Fe$_{2}$LaBaO$_{6}$ (space group Fm$\bar{3}$m) by r²SCAN (remark: doubtful) -> ΔH$_{f}$ -2.47 eV per atom
SiGeO$_{4}$ (space group Pnc2) by LDA (remark: doubtful: it includes the strain energy of another functional's geometry) -> ΔH$_{f}$ -2.49 eV per atom
WNbTaC$_{3}$ (space group Imm2) by LDA (remark: doubtful: it includes the strain energy of another functional's geometry) -> ΔH$_{f}$ -0.38 eV per atom
W$_{4}$SeTe$_{7}$ (space group P3m1) by PBE (remark: doubtful: it includes the strain energy of another functional's geometry) -> ΔH$_{f}$ -0.05 eV per atom
MoNb$_{2}$N$_{3}$ (space group P$\bar{3}$m1) by PBEsol (remark: doubtful: it includes the strain energy of another functional's geometry) -> ΔH$_{f}$ -1.08 eV per atom
MgGeO$_{2}$ (space group P3m1) by PBEsol -> ΔH$_{f}$ -1.68 eV per atom
Mn$_{2}$Cu$_{2}$AsP (space group P4mm) by PW91 (remark: not the ground state; doubtful: it includes the strain energy of another functional's geometry) -> ΔH$_{f}$ -0.03 eV per atom
TiSnPb$_{2}$O$_{6}$ (space group I4mm) by LDA -> ΔH$_{f}$ -2.22 eV per atom
SrCaTi2O6 (space group I-42m) by LDA (remark: doubtful: it includes the strain energy of another functional's geometry) -> ΔH$_{f}$ -3.55 eV per atom
Nb$_{3}$HfO$_{8}$ (space group Immm) by r²SCAN -> ΔH$_{f}$ -3.02 eV per atom
Zr$_{3}$Si$_{4}$C$_{3}$Ge$_{4}$ (space group R3m) by r2SCAN+rVV10 -> ΔH$_{f}$ 0.16 eV per atom
AlCdIr$_{4}$B$_{4}$ (space group C2/m) by vdW-DF2 (remark: doubtful: it includes the strain energy of another functional's geometry) -> ΔH$_{f}$ -0.15 eV per atom
Sn$_{2}$SSe (space group R$\bar{3}$m) by PBEsol -> ΔH$_{f}$ -0.45 eV per atom
CdMg$_{2}$Cu$_{3}$P$_{4}$ (space group P$\bar{4}$2m) by PBEsol -> ΔH$_{f}$ -0.10 eV per atom
AgNaCl$_{2}$ (space group R$\bar{3}$m) by LAK -> ΔH$_{f}$ -1.51 eV per atom
CuFeSe2 (space group R-3m), started as C2/m by r²SCAN (remark: doubtful: it includes the strain energy of another functional's geometry) -> ΔH$_{f}$ -0.11 eV per atom
Cu2NF (space group P-4m2) by PBE -> ΔH$_{f}$ -0.16 eV per atom
In4GaP2As3 (space group R3m) by rSCAN (remark: doubtful: it includes the strain energy of another functional's geometry) -> ΔH$_{f}$ -0.36 eV per atom
K$_{2}$SiO$_{3}$ (potassium metasilicate) (space group Cmc2$_{1}$) by PBEsol -> ΔH$_{f}$ -2.39 eV per atom [lab value: K2SiO3 (phase not stated): formation enthalpy = -372.5 kcal/mol (298 K)]
VTaTi$_{2}$Si$_{4}$ (space group Pmmm) by r²SCAN -> ΔH$_{f}$ -0.40 eV per atom
Al$_{4}$NiRu$_{2}$Ir (space group Pmm2) by LDA (remark: doubtful: it includes the strain energy of another functional's geometry) -> ΔH$_{f}$ -0.79 eV per atom
AgLi$_{2}$As (space group Cmcm) by MACE-MPA-0 (machine-learned potential) -> ΔH$_{f}$ -0.46 eV per atom
Pb$_{4}$SiGe$_{3}$ (space group Pm) by PBE -> ΔH$_{f}$ 0.32 eV per atom
ZrAl$_{2}$SrO$_{6}$ (space group I$\bar{4}$2m) by MACE-MPA-0+D3(BJ) (machine-learned potential) -> ΔH$_{f}$ -3.25 eV per atom
HfTi$_{5}$CN$_{5}$ (space group Cm) by BLYP (remark: doubtful: it includes the strain energy of another functional's geometry) -> ΔH$_{f}$ -1.76 eV per atom
WMo3Te8 (space group Pmm2) by PBE (remark: doubtful: it includes the strain energy of another functional's geometry) -> ΔH$_{f}$ -0.23 eV per atom
Mn$_{2}$NdP$_{2}$ (space group C2) by PBE -> ΔH$_{f}$ -0.81 eV per atom
LiRhCuBi (space group F-43m) by PET-OMAD-S (machine-learned potential) -> ΔH$_{f}$ -0.08 eV per atom
AgNO3 (space group R3m) by PBEsol -> ΔH$_{f}$ -0.30 eV per atom [lab value: AgNO3 (orthorhombic, Pbca): formation enthalpy = -123 kJ/mol (293 K)]
ε-Fe2N-type tungsten semicarbide by r²SCAN -> ΔH$_{f}$ -0.01 eV per atom [lab value: W2C (phase not stated): formation enthalpy = -6.3 kcal/mol (298 K, combustion calorimetry)]
Al$_{4}$In$_{2}$N$_{3}$Sb$_{3}$ (space group P3m1) by r²SCAN (remark: doubtful: it includes the strain energy of another functional's geometry) -> ΔH$_{f}$ -0.30 eV per atom
SrCs$_{3}$ (space group Pm$\bar{3}$m) by SCAN -> ΔH$_{f}$ 0.14 eV per atom